Computed values

Pt₂CuIn₄ in R3̄m, (112̄0) facet, 6.4 Å thick film | r2SCAN+SOC | DOS within ~0.2 eV of E_F 0.493 states/eV per atom
CdSn₄Se₅ in I4/mmm, (001) facet, 14.7 Å thick film | SCAN+rVV10 | DOS within ~0.2 eV of E_F 0.114 states/eV per atom